{"formula": "TaCl5/(2×2)-O/Ir(111) with a quarter monolayer of fcc-site O", "case": "coverage 0.98 per nm², intact", "xc": "vdW-DF2", "remark": "not checked against measurements; at best metastable, as a reacted form is lower in r2SCAN+rVV10; a bond of the surface opens", "E_slab+ads − E_slab − E_ads,free [eV]": -1.92}
{"formula": "SiMe3(NMe2) adsorbed on Si(100)-(2×1), with one Cl on each dimer atom", "case": "coverage 0.85 per nm², intact", "xc": "RPA@PBEsol//r²SCAN+rVV10", "remark": "not checked against measurements", "E_slab+ads − E_slab − E_ads,free [eV]": -0.32}
{"formula": "W(NtBu)2(NMe2)2 adsorbed on bare C54-TiSi2(001)", "case": "coverage 0.64 per nm², intact", "xc": "rev-vdW-DF2", "remark": "not checked against measurements; partly dissociated, with a bond stretched by over 18%; the thin slab distorts; the surface is metastable, as it has a lower form; a bond of the surface opens", "E_slab+ads − E_slab − E_ads,free [eV]": -3.29}
{"formula": "SiH3N(CH3)2 adsorbed on Si-terminated ZrSi2(021) (axes c < a < b)", "xc": "r²SCAN+rVV10//rev-vdW-DF2", "remark": "the same calculation in rev-vdW-DF2 missed its lab check", "chemisorption or physisorption energy (negative if bound) [eV]": -1.22, "energy of formation from CH4(g), NH3(g), SiH4(g) and H2(g) [eV]": 0.63}
{"formula": "PH3 adsorbed on the Al-terminated RuAl(100) surface", "xc": "rev-vdW-DF2", "remark": "this method missed its lab check", "chemisorption or physisorption energy (negative if bound) [eV]": -0.71}
{"formula": "HN(CH3)2 adsorbed on the Al-terminated Al3Ti(110) surface", "xc": "RPBE//rev-vdW-DF2", "remark": "the same calculation in rev-vdW-DF2 missed its lab check", "chemisorption or physisorption energy (negative if bound) [eV]": -0.51, "formation energy relative to CH4(g), NH3(g) and H2(g) [eV]": 1.68}
{"formula": "AlCl3 adsorbate on hydroxylated rutile SnO2(110) with surface densities of 4.7 nm⁻² terminal OH and 4.7 nm⁻² bridging OH", "case": "coverage 0.78 per nm², intact", "xc": "r²SCAN+rVV10", "remark": "not checked against measurements; depends on the slab's thickness; counts from the monomer, though the vapour can be largely dimers; a bond of the surface opens", "E_slab+ads − E_slab − E_ads,free [eV]": -2.27}
{"formula": "Ti(OiPr)4 adsorbed on 4H-SiC(0001), with one OH on each top Si atom", "case": "coverage 0.56 per nm², intact", "xc": "RPBE-D3//r²SCAN+rVV10", "remark": "not checked against measurements; an idealized termination", "E_slab+ads − E_slab − E_ads,free [eV]": -0.99}
{"formula": "SiBr3N(CH3)2 adsorbed on Si-terminated t-WSi2(112)", "xc": "r²SCAN+rVV10//rev-vdW-DF2", "remark": "the same calculation in rev-vdW-DF2 missed its lab check", "chemisorption or physisorption energy (negative if bound) [eV]": -1.13, "formation energy with respect to gaseous CH4, NH3, SiH4, HBr and H2 [eV]": -1.98}
{"formula": "InMe3 adsorbed on bare θ-TaN(0001), ending in Ta", "case": "coverage 1.12 per nm², intact", "xc": "rev-vdW-DF2", "remark": "the same calculation in r2SCAN+rVV10 missed its lab check; the surface is metastable, as it has a lower form; at best metastable, as a reacted form is lower in r2SCAN+rVV10", "E_slab+ads − E_slab − E_ads,free [eV]": -0.38}
{"formula": "SiH4 on the bare CoSi2(111) surface, terminated by a complete Si-Co-Si trilayer", "case": "coverage 0.91 per nm², intact", "xc": "rev-vdW-DF2", "remark": "not checked against measurements; at best metastable, as a reacted form is lower in r2SCAN+rVV10", "E_slab+ads − E_slab − E_ads,free [eV]": -0.20}
{"formula": "SiH4 adsorbed on β-Si3N4(0001) with 6.0 OH and 6.0 NH per nm²", "case": "coverage 0.67 per nm², intact", "xc": "CCSD(T)-corrected RPA+rSE//r²SCAN+rVV10", "remark": "not checked against measurements; the surface is metastable, as it has a lower form", "E_slab+ads − E_slab − E_ads,free [eV]": -0.24}
{"formula": "AlH(CH3)Cl(ads) on NiAl(110) with Al/Ni termination", "xc": "r²SCAN+rVV10//rev-vdW-DF2", "remark": "the same calculation in rev-vdW-DF2 missed its lab check", "chemisorption or physisorption energy (negative if bound) [eV]": -2.27, "E_form using solid Al and CH4, HCl and H2 gases as references [eV]": -2.21}
{"formula": "Al2Cl6 on clean Cu(111)", "case": "coverage 1.14 per nm², intact", "xc": "vdW-DF2", "remark": "the same calculation in r2SCAN+rVV10 missed its lab check; partly dissociated, with a bond stretched by over 18%; at best metastable, as a reacted form is lower in r2SCAN+rVV10", "E_slab+ads − E_slab − E_ads,free [eV]": -0.77}
{"formula": "cyclo[CH2CH2CH2CHCH] adsorbed on the mixed Ru/Si-terminated (110) surface of CsCl-type RuSi", "xc": "r²SCAN+rVV10//rev-vdW-DF2", "remark": "the same calculation in rev-vdW-DF2 missed its lab check", "chemisorption or physisorption energy (negative if bound) [eV]": -1.17, "E_f (vs. CH4(g), H2(g)) [eV]": 4.25}
{"formula": "atomic F on O-precovered Mo(110) (8.0 O/nm²)", "case": "1.12 nm² cell", "xc": "r²SCAN+rVV10//rev-vdW-DF2", "remark": "the same calculation in rev-vdW-DF2 missed its lab check on clean surfaces", "chemisorption or physisorption energy (negative if bound) [eV]": -5.01, "E_ads − E_ads(clean surface), positive if weaker [eV]": 0.13}